Calculated properties

* V_As near the interface of coherently strained In<sub>0.5</sub>Ga<sub>0.5</sub>As on InP(001), 3.7 Å into the In0.5Ga0.5As from interface 1, at a site bonded to 2 Ga + 2 In, Fermi level at the VBM of In0.5Ga0.5As, against grey As: HSE06 (remark: one site in one model; not converged with the cell's size; not checked against measurements) defect formation energy E<sub>f</sub> for q = -1 3.61 eV
* gaseous SnH2I, name: dihydridoiodotin: binary-encounter-Bethe (BEB) theory on G0W0 levels//ωB97X-D3(BJ) (remark: this method missed its lab check) peak value of the total electron ionisation cross-section Q<sub>ion</sub> 11.2 Å²
* product complex of the vapor-phase ligand redistribution TiHBr<sub>3</sub> + SiH<sub>4</sub> → TiH<sub>2</sub>Br<sub>2</sub> + SiH<sub>3</sub>Br, multiplicity = 1: PBE0-D3(BJ)//ωB97X-D3(BJ) (remark: not checked against measurements) H(298 K) − ΣH(free reactants, 298 K) 70.6 kJ mol⁻¹
* tetragonal Hf<sub>0.5</sub>Zr<sub>0.5</sub>O<sub>2</sub>:Sc,Mo (P42/nmc, 12.5% Sc and 6.25% Mo relative to all cations), no applied stress, one SQS realization with cell contents Hf<sub>13</sub>Zr<sub>13</sub>Sc<sub>4</sub>Mo<sub>2</sub>O<sub>64</sub>: r²SCAN+rVV10 mass density 7.660 g/cm^3, effective polar optical phonon frequency 221 cm^-1
* gaseous Mo(OSiH2OSiH2N(CH3)2)(N(CH3)2)3: r²SCAN-D4//ωB97X-D3(BJ) E<sub>T</sub> − E<sub>S</sub> 24.5 kJ mol⁻¹
* ferroelectric orthorhombic hafnium dioxide, Si<sub>Hf</sub>-v<sub>O</sub> associate, charge -3, spin 1/2, on the O site with 3 Hf at a mean 2.10 Å, about C1 symmetry, nucleus: Si with 2 O at 1.76 to 1.79 Å and 2 Hf at 2.59 to 2.83 Å, part of the defect and with the most spin: DD-PBE0 on HSE06 geometries (remark: the electron may be partly the host's own) local spin population from Voronoi analysis 0.267 electrons
* alpha-aluminium oxide, F<sub>O</sub>-Ge<sub>Al</sub> associate, charge -1, spin 1/2, about C1 symmetry, nucleus: O with 4 Al at 1.87 to 1.99 Å, 2.86 Å from the atom with the most spin: DD-PBE0 on HSE06 geometries (remark: this charge is never the stable one) ¹⁷O isotropic hyperfine coupling constant -40.9 MHz, uniaxial hyperfine constant b of the oxygen-17 nucleus (A∥ = a + 2b) -4.16 MHz, eQV_zz/h at the ¹⁷O nucleus 2.27 MHz, local spin population from Voronoi analysis 0.042 electrons
* periclase (magnesia), Pt<sub>Mg</sub> defect, N↑ − N↓ equivalent to 2 μB at q = 0 and 1 μB at q = -1: HISS (remark: from an extrapolated curve; such barriers missed their lab check, and real ones can be far lower) classical thermal barrier for electron capture from the 1D configuration-coordinate model, starting charge state 0 0.08 eV
* reaction Mo(CH2CHCH2)Cp(CO)2* → Mo(CH2CCH2)Cp(CO)2* + H* on Mo(321): optB88-vdW//rev-vdW-DF2 (remark: the same calculation in rev-vdW-DF2 missed its lab check; an adsorbate's ring lies on the surface, and has nearly left its metal; the barrier may be too low, as DFT didn't follow the whole path; the barrier may be far too high, as the path may not begin at the reactant's lowest pose) forward activation barrier from the adsorbed reactant 0.54 eV
* dissociation of adsorbed CpH into adsorbed Cp and H on Pt(111): rev-vdW-DF2 (remark: this method missed its lab check) forward activation barrier from the adsorbed reactant 0.78 eV, transition-state energy referenced to the vapour-phase reactant -1.59 eV
* indium(III) antimonide (InSb) in F-43m, cubic, (111)[-1-12] shear loading, all other σ<sub>ij</sub> = 0: RPBE shear force per unit deformed area at 21% shear strain 3.30 GPa, shear force per unit deformed area at 24.5% shear strain 3.66 GPa, shear force per unit deformed area at 28% shear strain 3.74 GPa, shear force per unit deformed area at 31.5% shear strain 3.65 GPa
* amorphous gallium zinc oxide with an atomic Ga:Zn ratio of 1:2, O atom (neighbours Ga at 1.88 Å (which has 3 O), Zn at 1.95 Å (4 O), Zn at 2.01 Å (4 O), Zn at 2.17 Å (4 O); 3.53 Å from the defect) at an O vacancy holding one H (charge 0; as H on metal; the missing O was bonded to 2 Ga and 1 Zn; nearest metals Zn at 1.6 Å, Ga at 1.9 Å, Ga at 2.1 Å, Zn at 3.1 Å and Zn at 3.5 Å): r2SCAN (remark: not checked against measurements; a learned potential made the glass; this form is never the stable one in HSE06) isotropic component of the ¹⁷O hyperfine tensor -56.1 MHz, smallest-magnitude ¹⁷O A-tensor principal component -40.9 MHz, principal ¹⁷O hyperfine coupling constant of intermediate magnitude -41.1 MHz, ¹⁷O HFC tensor principal value of greatest magnitude -86.5 MHz
* thermal ALD of Ti5Si3 on Si/Ti-terminated Ti5Si3(0001) from TiI4, then SiH3N(CH3)2, doses: 10 Pa for 2 s then 100 Pa for 10 s, with 5 s purges: a mean-field microkinetic model on optB88-vdW//rev-vdW-DF2 (worse than guessing on published processes) (remark: this model missed its lab check; no growth of Ti5Si3; that may be false, as this functional puts deposition too far uphill) net Si loading per cycle at T = 100 °C 0.00 atoms/nm², net Ti loading per cycle at T = 100 °C 0.00 atoms/nm², net Si loading per cycle at T = 200 °C 0.055 atoms/nm², net Ti loading per cycle at T = 200 °C 0.00 atoms/nm²
* an extra Al atom in amorphous SiO2 of low density, charge 0, mean over cells: r2SCAN (remark: the glass is a bond-switching model; a saddle is unconfirmed) Bader charge of Al at the migration saddle point 1.20 e, E<sub>strain</sub> of the glass (transition state of migration) 3.83 eV
* divanadium nitride (V<sub>2</sub>N) in P-31m, trigonal, Re diffusing by the vacancy mechanism, occupying the V lattice site, associated with a missing V atom: r2SCAN (remark: not checked against measurements) vacancy–solute binding energy, positive for attraction 0.45 eV
* bare C54-TiSi2(001), Zr atom (bonded to 4 N, and to Si of the surface) of intact adsorbed Zr(NMe2)4, coverage 0.64 per nm²: r²SCAN on r²SCAN+rVV10 geometries (remark: the thin slab distorts; the surface is metastable, as it has a lower form; a bond of the surface opens) ground-state Bader charge of Zr 2.20 e, Q<sub>Bader</sub> of Zr (final state, incl. core-hole charge) 1.84 e, number of electrons gained by the adsorbate on core-hole formation from Bader analysis, which overestimates the charge transfer 1.09
* electron-impact ion-pair formation from gas-phase WCl<sub>5</sub>(NH<sub>2</sub>) producing WCl<sub>5</sub>⁻ and NH<sub>2</sub>⁺: CCSD(T)//ωB97X-D3(BJ) (remark: not checked against measurements; a large triples correction) E<sub>th</sub> (thermochemical, 0 K) 10.02 eV
* anatase (titania), Fe<sub>Ti</sub> defect, N↑ − N↓ equivalent to 3 μB at q = +1 and 4 μB at q = 0: HSE06 (remark: the same atoms are lower as another defect; the host also self-traps holes; such energies were too low in their lab check) vertical absorption energy for exciting a valence band electron to the defect at charge +1 2.01 eV
* (0001) face of β-Si<sub>3</sub>N<sub>4</sub> (6.0 NH<sub>2</sub> + 6.0 NH per nm²) after adsorption of 0.7 HF per nm², surface area of 1.50 nm² per cell: r²SCAN+rVV10 number of back bonds broken in the simulation cell 0
* NbAl3 in I4/mmm, D022 structure, in shear on (110) along [1-11], other stresses relaxed: RPBE shear force per unit deformed area at 1.4% shear strain 1.27 GPa, shear force per unit deformed area at 3.5% shear strain 3.16 GPa, shear force per unit deformed area at 7% shear strain 6.19 GPa, shear force per unit deformed area at 10.5% shear strain 8.97 GPa, shear force per unit deformed area at 14% shear strain 11.3 GPa, shear force per unit deformed area at 17.5% shear strain 12.9 GPa
* adsorbed Al(CH<sub>3</sub>)F on Rh(100): rev-vdW-DF2 net Bader charge of the adsorbate 0.86 e, adsorption-induced work function change at a coverage of one adsorbate per 1.16 nm² 0.17 eV, harmonic ν<sub>max</sub> of the adsorbate 2918 cm^-1
* an O vacancy holding one H in amorphous In-La oxide (In:La = 5:1), charge +1, with H bonded to In at 1.78 Å, La at 2.78 Å, and 2.80 Å from the nearest O: r2SCAN (remark: a learned potential made the glass; this method's wavenumbers just missed their lab check) highest H vibrational frequency in the harmonic approximation 1514 cm^-1, net charge on H by Bader partitioning -0.44 e
* hexagonal gallium(III) nitride, As<sub>N</sub>-Mg<sub>Ga</sub> associate, charge 0, spin 1/2, about C3v symmetry, nucleus: N with 3 Ga at 1.91 to 1.93 Å and 1 Mg at 2.00 Å, 3.24 Å from the atom with the most spin, mean of 3 alike: HSE06 isotropic part of the nitrogen-14 hyperfine tensor 7.57 MHz, dipolar hyperfine coupling T of ¹⁴N (A∥ = A<sub>iso</sub> + 2T) 3.38 MHz, quadrupolar coupling constant C<sub>Q</sub> for nitrogen-14 -1.85 MHz, quadrupole asymmetry parameter 0.22, local spin population from Voronoi analysis 0.064 electrons, net s-electron spin within the atom's projector augmented-wave sphere 0.003 electrons
* N-substituted O site in an a-SiO<sub>2</sub> stack with TaN(001) electrodes on both sides and 4.0 more O per square nanometre, 2-fold Si-coordinated site in a-SiO<sub>2</sub>, 9.5 Å from the electrode's outermost plane at interface 1, 8.0×10¹³ cm⁻²: LAK (remark: one site in one model; a level is partly filled, so the charge isn't a whole one) electrons donated by the defect to the electrode (Bader) -0.32, net atomic charge of N from Bader analysis -2.21 e